DFT results

formula  symmetry  case  theory  static dielectric constant κ  measured
RbK4AgO2Te  P4/mmm  -  DFT-PBEsol  7.4  -
LaCN2Br  P2_1/m, monoclinic  at the lattice parameters of LaCN2Cl  DFT-r2SCAN  12.4  -
SrCaTi2O6  R3, rhombohedral  -  DFT-r2SCAN  17.3  Sr0.5Ca0.5TiO3 (alloy): static permittivity 236 (ceramic, at 1.2 GHz)
AlGa3S2Te4  P1, triclinic  -  DFT-PBEsol  12.2  -